[PBEsol] LaIrCu [C2/m, no. 12], neutral missing Ir atom, 36-atom simulation cell, with respect to the elemental phases: defect formation energy = 2.13 eV
[HISS] (001) La8Al2Ge surface [C2/m, no. 12], thickness t = 6.7 Å: density of states within about 0.2 eV of the Fermi level = 0.836 states/eV per atom
[r2SCAN] (001) BaCuBSe3 surface [C2/m, no. 12], thickness t = 14.1 Å: electron affinity = 3.37 eV
[LDA] PdPtCu2 [P4/mmm] (remark: doubtful: the average over energy may be far from the value at the Fermi level itself, and can even change the other way): density of states within about 0.4 eV of the Fermi level = 1.172 states/eV per atom
[r2SCAN] CaPd6In6 [C2/m, no. 12], neutral missing Pd atom (site 1 of 2), 26-atom simulation cell, with respect to the elemental phases: defect formation energy = 1.52 eV
[HSE06] (100) Hf2WTiO8 surface [Imm2, no. 44], thickness t = 10.0 Å (remark: doubtful): electron affinity = 4.17 eV
[PBEsol] molybdenum mononitride [P63/mmc, no. 194]: lattice constant a = 2.832 Å, lattice constant c = 11.30 Å
[optPBE-vdW] (10-10) dimolybdenum carbide surface [P-31m, no. 162], thickness t = 18.0 Å (remark: doubtful: it includes the strain energy of another functional's geometry): surface energy = 3.09 J/m²
[r2SCAN] InGa4PSb4 [R3m, no. 160], neutral Ga self-interstitial, 30-atom simulation cell, with respect to the elemental phases: defect formation energy = 1.89 eV
[PBEsol] YLuW2N6 [C2/c, no. 15]: mean electron mass = 1.30 electron masses
[optB88-vdW] (001) TiNb2 surface [I4/mmm, no. 139], thickness t = 9.6 Å: density of states within about 0.2 eV of the Fermi level = 1.102 states/eV per atom
[LDA] Hg2MgO3 [Cmc21]: theoretical band gap = 0.00 eV